Computed values

* monoclinic Cr$_{3}$Y$_{2}$Si$_{4}$ (P2$_{1}$/c, No. 14): DFT (r2SCAN) net magnetic moment μ 0.00 μ_B/atom